Calculated properties

- Ge(111) with one H on every top Ge atom after H→Cl exchange of 7.2 per nm², removal of one surface atom as GeCl2(g), surface unit cell of 1.25 nm²: rev-vdW-DF2//r2SCAN+rVV10 (remark: not checked against measurements; an upper bound) removal energy (at the easiest site found, with any ligands taken from the surface) 2.56 eV
- dissociation of adsorbed SiI$_{2}$OCH(CH$_{3}$)$_{2}$ into adsorbed SiIOCH(CH$_{3}$)$_{2}$ and I on the Si/Ti-terminated Ti$_{5}$Si$_{3}$(0001) surface: harmonic transition-state theory on RPBE//rev-vdW-DF2 (remark: the program warned about an electronic state; the barrier may be far too high, as the path may not begin at the reactant's lowest pose) log10 of the forward rate constant in s⁻¹ (200 °C) 6.8, log10 of the forward rate constant in s⁻¹ (300 °C) 7.8, log10 of the forward rate constant in s⁻¹ (400 °C) 8.5, log10 of the backward rate constant in s⁻¹ (300 °C, per site at unit coverages) -3.1
- a single O adatom on Al(110): r2SCAN+rVV10 (remark: this method missed its lab check on barriers) hopping diffusion barrier in the easiest direction 0.942 eV
- TaSi$_{2}$ [P6$_{2}$22], free-standing (0001) slab, 0.87 nm thick,, 4-layer slab at 300 K, current in the [10-10] direction: PBEsol + non-self-consistent spin-orbit coupling on rescaled r2SCAN geometries (remark: not checked against measurements) ballistic conductance per width 5.88 G₀/nm, ballistic conductance per cross-sectional area 0.523 ×10¹⁵ S/m², ratio to the bulk's ballistic conductance per area 1.46, ratio to the bulk's conductivity (at the same constant relaxation time) 1.14
- OH-terminated α-cristobalite SiO$_{2}$(101) with 4.9 single Si-OH groups per nm², band of the bend of CH bonded to two C and Hf (mixed with the C-C stretch of CH bonded to two C and Hf; the 4th highest in wavenumber of 6 such; 4 modes per cell) at the reacting site after the step O-H* + HfCp2Cl2 → O-Hf(C5H5)2Cl* + HCl, 1.6 nm² supercell: PBEsol (remark: not checked against measurements; the product may have lower forms; rough, from few k-points) infrared intensity (per cell, summed over both in-plane directions) 50 km/mol
- cubic SrTiO3 (Pm-3m) with Ce on 6.25% of the Sr sites (1.0×10²¹ cm⁻³), periodic array of neutral dopants, at the undoped r2SCAN lattice, no spin-orbit coupling: TASK on r2SCAN geometries (remark: not checked against measurements; forms that distort the whole host were lower) share of the conduction band edge on Ce 0.2 %, spin splitting of the conduction band edge (minority minus majority) 0.000 eV
- HfZrO$_{4}$ [Pc], point defect $\mathrm{Ta_{Hf}}$, spin-polarized, total moment 2 μB at charge state -1 and 1 μB at charge state -2: DD-r2SCAN (remark: one charge is never the lowest (negative U); the host also self-traps holes; such values missed their lab check) emission width at 0 K (hole capture at charge -2) 0.46 eV
- Mo$_{2}$C [Pbcn], Cd diffusing by the vacancy mechanism, Mo-site substitution plus Mo vacancy, a < c < b cell convention: r2SCAN (remark: not checked against measurements) solute-vacancy binding energy (positive if they attract) 0.63 eV
- zinc-blende GaP, $\mathrm{Mg_{Ga}}$-$\mathrm{O_{P}}$, charge -1, spin 1/2, about Cs symmetry, nucleus: Mg with 1 O at 2.00 Å and 3 P at 2.53 to 2.54 Å, part of the defect, 3.41 Å from the atom with the most spin: r2SCAN on HSE06 geometries quadrupole coupling eQVzz/h of ²⁵Mg -9.59 MHz, net spin on the atom (in its Voronoi cell) 0.034 electrons
- hydroxylated (0001) surface of α-Al$_{2}$O$_{3}$ with a bridging OH density of 15.3 nm⁻², O atom (bonded to C and Ta; accepting 2 H bonds from O; one of 5 alike) of intact adsorbed Ta(OEt)5, surface coverage 0.73 nm⁻²: HSE06 ΔSCF on r2SCAN+rVV10 geometries (remark: its lab check passed, but had no case like this) core-level O 1s binding energy (from the vacuum level of the adsorbate-free surface, calibrated to one measured line) 535.67 eV, core-level O 1s binding-energy shift (relative to the substrate's own line) 1.51 eV
- monoclinic ZrO2 [P21/c], Sc on Zr's site next to Y on Zr's site, charge -1, spin 1/2, about C1 symmetry, nucleus: O with 3 Zr at 2.06 to 2.18 Å, 2.68 Å from the atom with the most spin: HSE06 (remark: this charge is never the stable one) principal ¹⁷O hyperfine value (smallest in size) -0.12 MHz, principal ¹⁷O hyperfine value (middle in size) -0.29 MHz, principal ¹⁷O hyperfine value (largest in size) -28.0 MHz, core-polarization part of the isotropic ¹⁷O hyperfine coupling 7.78 MHz
- rock-salt PbSe, point defect $\mathrm{Mo_{Pb}}$: HSE06 (remark: this charge state isn't settled) distance from the Mo atom to its nearest neighbour, Se (charge +1) 2.65 Å, displacement of the Mo atom from the lattice site (charge +1) 0.02 Å
- Ga$_{3}$AlP$_{4}$ [P-43m], point defect $\mathrm{Cr_{i}}$, alloy with ordered site occupancies, growth conditions best suited to forming the defect, μ_Cr − μ_Cr(elemental) = -0.19 eV: r2SCAN with HSE06 band edges (remark: a lower state may be missing; not checked against measurements) formation energy with Fermi level at valence band top (charge +2) 0.81 eV, formation energy with Fermi level at valence band top (charge +1) 0.96 eV, formation energy with Fermi level at valence band top (charge 0) 3.18 eV, formation energy with Fermi level in mid gap 2.11 eV
- pristine Mo(110) slab, band of the antisymmetric deformation of CH3 bonded to N (2 modes per cell) at the reacting site after the step NMe2* → NMe* + CH3* (earlier: NMe2 is adsorbed alone), 1.1 nm² supercell: rev-vdW-DF2 (remark: such values missed their lab check in r2SCAN+rVV10; the product may have lower forms) harmonic wavenumber (intensity-weighted mean) 1419 cm-1
- amorphous indium gallium oxide with an atomic In:Ga ratio of 1:5, O atom (bonded to 2 Ga; 2.79 Å from the defect) at an O vacancy holding one H (charge -1; as H on metal; the missing O was bonded to 1 In and 2 Ga; nearest metals In at 1.8 Å, Ga at 2.0 Å, Ga at 2.2 Å, Ga at 3.3 Å and Ga at 3.5 Å): r2SCAN (remark: not checked against measurements; a learned potential made the glass; metals trap two of the electrons, and in HSE06 such forms are almost never as stable as charge +1; without the cell's charged background, about 0.2 eV higher per unit of positive charge; with the core hole its sign may differ) initial-state O 1s binding-energy shift (relative to its element's mean in the defect-free film) -0.21 eV, initial-state O 1s binding-energy shift (relative to the same atom without the defect) 0.15 eV
- C-doped GaP (F-43m, 6.25% of P sites substituted, 1.5×10²¹ cm⁻³), periodic charge-neutral doping, pristine r2SCAN lattice constants, SOC not included: TASK on r2SCAN geometries (remark: the same calculation in HSE06 missed its lab check) theoretical change in the band gap (undoped host with as many holes in jellium) 0.047 eV, optical effective mass (undoped host with as many holes in jellium) 0.465 m_e, unscreened plasma energy (undoped host with as many holes in jellium) 2.14 eV